formula; symmetry; case; functional; remark; result
HfO8Ti2W(100) surface; Cmmm; 9.9 Å thick film; GGA-PBEsol; -; E_surf 1.10 J m-2
SSb3Sc5; P-31m; chlorine replacing sulfur, sublattice concentration 1/6; optB88-vdW; -; average DOS within approximately ±0.4 eV of the Fermi level 0.743 states/eV per atom
AgF6SnTl; P312; neutral lithium interstitial, 27 atoms per supercell; r²SCAN; -; maximum host-atom displacement 2.799 Å
Al8PdTi2; P4/mmm; magnesium replacing titanium, sublattice concentration 1/8; PET-OMat-S (machine-learned potential); -; energy of substitution 1.33 eV
Co2Ga3La3(010) surface; C2/m; 10.9 Å thick film; r²SCAN; -; average DOS within approximately ±0.2 eV of the Fermi level 0.708 states/eV per atom
ordered W0.75Mo1.25N; Pmm2; neutral molybdenum vacancy (site 2 of 5), supercell size: 24 atoms, reference: pure elements; GGA-PBEsol; -; formation energy E_f 1.34 eV
Ca5GaZn4(110) surface; P4/mmm; 10.2 Å thick film; r²SCAN; -; electron work function 3.07 eV
CoNi3Si4Yb2; C222; -; GGA-PBEsol; -; avg. distance from Co to its 4 NNs 2.255 Å
SrLaCo; Cmcm; (100) surface, 5.9 Å film; GGA-PBEsol; doubtful: a label or description may not fit the structure that was computed; "mean NN distance 2.677 Å; extent of the slab's atomic coordinates along the surface normal 7.167 Å; closest atom–atom distance 2.148 Å"
AlCa6Zn; C2/m; neutral zinc self-interstitial, 32 atoms per supercell; r²SCAN; -; average DOS within approximately ±0.4 eV of the Fermi level 0.762 states/eV per atom
B8MnW3; Pm; -; SevenNet-l3i5 (machine-learned potential); -; ΔEf -0.38 eV atom⁻¹
TiW; I4/mmm; -; MVS; -; average DOS within approximately ±0.4 eV of the Fermi level 1.241 states/eV per atom
NiPt2(001) surface; I41/amd; 17.1 Å thick film; PBEsol+DMFT; -; "largest screened d-shell local moment in the paramagnetic phase 0.616 Bohr magnetons; largest instantaneous d-electron local moment 1.081 Bohr magnetons; quasi-particle mass in units of the bare band mass 1.606"
AsGa4P2Sb; Pm; -; DFT-LDA; doubtful: the k-points may have missed a band edge, or a crossing of bands; computed E_gap (HOMO-LUMO) 0.125 eV
AlGa5P6Si6; Cm; -; DD-RSH-CAM; -; computed band gap Eg 1.67 eV
PS2Sc4Si(100) surface; I-4m2; 5.2 Å thick film; HSE; doubtful: it includes the strain energy of another functional's geometry; E_surf 0.78 J m-2
Al4PAs3; Pm; neutral Al vacancy (site 3 of 4), 32-atom cell; GGA-PBEsol; doubtful: the moment doesn't fit the electron count, so bands are partly filled on this k-mesh; "computed max. energy gap near EF 1.280 eV; computed E_gap (HOMO-LUMO) 0.000 eV"
CdSnGe2O7; Imma; Sb substituting for Ge (site 1 of 2), 1 in 8; HSE; -; "computed max. energy gap near EF 2.106 eV; computed E_gap (HOMO-LUMO) 0.000 eV"
CdMg2Se4Zn(100) surface; I-42m; 14.8 Å thick film; HSE; -; computed direct band gap 1.527 eV
AlMn2Ti; P4/mmm; neutral aluminum vacancy, 32 atoms per supercell; PBEsol+DMFT; -; "largest screened d-shell local moment in the paramagnetic phase 2.051 Bohr magnetons; largest instantaneous d-electron local moment 2.706 Bohr magnetons"
zinc blende ZnPo; -; gold replacing zinc, sublattice concentration 1/16; GGA-PBEsol; -; computed E_gap (HOMO-LUMO) 0.000 eV
AgCu2; P-3m1; -; DFT-LDA; -; "average DOS within approximately ±0.2 eV of the Fermi level 0.274 states/eV per atom; Fermi velocity averaged over the Fermi surface 11.64 10⁵ m/s"
In3Pd12W; P4/mmm; -; LAK; -; average DOS within approximately ±0.4 eV of the Fermi level 0.432 states/eV per atom
CoIn2(100) surface; Fddd; 5.2 Å thick film; HISS; doubtful; electron work function 4.19 eV